Compound; Symmetry; System; Theory; Remark; Result
MgCdZnSe2S; C2, No. 5; -; PBEsol; -; static k value 9
Hf3TaO; Pm-3m, No. 221; -; PBEsol; without LO-TO splitting; maximum zone-center phonon frequency (no LO-TO splitting) 500 cm^-1
Sn2As2STe4; P-3m1; -; r2SCAN+rVV10; -; calculated direct band gap 0.387 eV
Co2AlGe; P4/mmm; -; HSE06; -; compression modulus 179 GPa
V2RhSi2; P4/mbm; -; PET-OMat-S (machine-learned potential); -; heat of formation -0.6 eV per atom
Sc6Al2CN; Fm-3m; +2.4% uniaxial strain along [111]; r2SCAN; -; "phonon contribution to the basal-plane electrical resistivity at 300 K 22.90 micro-ohm cm; phonon-limited resistivity along the c axis at 300 K 22.50 micro-ohm cm; e-ph coupling constant 0.106; mean free path le of conduction electrons at 300 K 14.12 nm"
Mo3WN2; Pmm2, No. 25; -; PBEsol; -; V/N 12 Å^3/atom
PrInSe2; Amm2, No. 38; -; WC; -; calculated band gap 0.0 eV
GaSb3STe5; R3m, No. 160; at 2 GPa; LDA; -; calculated band gap 0.0 eV
Rb2BiSbO4; C2; +3% uniaxial strain along [100], other dimensions held; PBEsol; -; "energy relative to the unstrained structure 2.623 meV/atom; stress along the uniaxial loading direction (positive for tension) 1.292 GPa"
TiAuIn2; P4/mmm; -3.6% uniaxial strain along [001], other dimensions held; HSE06; without LO-TO splitting; maximum zone-center phonon frequency (no LO-TO splitting) 249 cm^-1
BaWF6; Fm-3m, No. 225; -; r2SCAN; -; V/N 24 Å^3/atom
SrZnPd2Ga; I-4m2, No. 119; -; HSE06; -; heat of formation -0.7 eV per atom
KPH2; Imm2, No. 44; -; r2SCAN; -; lowest ω_opt(Γ) (< 0 if imaginary) 108.0 cm^-1
CdHgC4N4Se3S; P1, No. 1; -; r2SCAN; doubtful; orientationally averaged effective hole mass (harmonic average) 3.390 m0
InAl2P2As; P3m1, No. 156; +4.5% biaxial strain parallel to (10-10); GFN1-xTB (tight binding); -; V/N 24 Å^3/atom
ScZn2SbSO5; P1, No. 1; -; r2SCAN+rVV10; -; V/N 12 Å^3/atom
PdNiGe2Si2; R-3m, No. 166; -; LDA; doubtful: it includes the strain energy of another functional's geometry; heat of formation -0.3 eV per atom
BaMg2Au2; I4/mmm, No. 139; -; HSE03+SOC; -; calculated band gap 0.0 eV
Fr2RbK3H6; Cm; -; PBEsol; -; heat of formation -0.2 eV per atom
AgAuSn; F-43m, No. 216; -; HSE06; -; compression modulus 78 GPa
YZnGa; P63mc, No. 186; at 4 GPa; HISS; -; V/N 19 Å^3/atom
GaBiS4; Cmmm, No. 65; -; HSE06; -; lowest ω_opt(Γ) (< 0 if imaginary) -100.4 cm^-1
MnAlSi; P4/nmm, No. 129; -; PBEsol; -; "density of states within about 0.4 eV of the Fermi energy 0.545 states/eV per atom; spin polarization ratio near the Fermi energy -43.89 %; highest Gamma-point phonon wavenumber of the calculated cell 408.8 cm^-1; maximum local spin moment 1.564 μB"
Ti2NSb; R3m, No. 160; -; PBEsol; -; heat of formation -1.2 eV per atom
BiSb3In4O12; Pm, No. 6; -; r2SCAN; -; "average electronic part of the relative permittivity 5.475; zero-frequency electronic refractive index (directional average) 2.340"
Mg3Cd2HgTe6; P3m1, No. 156; -; PBEsol; -; conduction-band effective mass 0.08 m0
Mg2HfO4; Fd-3m, No. 227; at 12 GPa; DD-PBE0; -; calculated band gap 7.5 eV
NbPt; P4/mmm; -; PBEsol; without LO-TO splitting; maximum zone-center phonon frequency (no LO-TO splitting) 191 cm^-1
In3GaAlAs5; R3m, No. 160; -; r2SCAN; -; conduction-band effective mass 0.04 m0
K4H3F; I4/mmm, No. 139; -; SevenNet-0 (machine-learned potential); without LO-TO splitting; maximum zone-center phonon frequency (no LO-TO splitting) 608 cm^-1
LaRh2GaGe; I4mm, No. 107; -; PET-OMAD-S (machine-learned potential); -; lowest ω_opt(Γ) (< 0 if imaginary) 100.2 cm^-1